First-principles data

| Compound | Space group | Case | Theory | Substitution energy [eV] |
|---|---|---|---|---|
| NbPd12Sn3 | P4/mmm | Ge substituting for Sn (site 2 of 2), 1 in 6 | r2SCAN | 0.7 |